First-principles data

1. alpha-Si₃N₄, Re substituting for Si, 6c Wyckoff site, 4 N neighbors, mean distance 1.74 Å: HSE06 hybrid DFT dNN(Re–N) at q = +2 1.84 Å, off-center distance of the Re dopant, charge state +2 0.15 Å, dNN(Re–N) at q = +1 1.87 Å, off-center distance of the Re dopant, charge state +1 0.24 Å, dNN(Re–N) at q = 0 1.89 Å, off-center distance of the Re dopant, charge state 0 0.35 Å
2. ScAl₇N₈ (space group Cm), Re substituting for Sc, ordered phase of the alloy: HSE06 hybrid DFT dNN(Re–N) at q = -2 1.84 Å, off-center distance of the Re dopant, charge state -2 0.72 Å